{"compound": "step HCHO* → HCO* + H* on TMM-precovered Ru(0001) (2.9 TMM/nm²)", "system": "1.02 nm² cell, tmm: trimethylenemethane", "method": "rev-vdW-DF2", "remark": "this method missed its lab check on clean surfaces' barriers; any barrier to entering the layer is left out", "energy of the transition state relative to the gas-phase reactant [eV]": -0.90}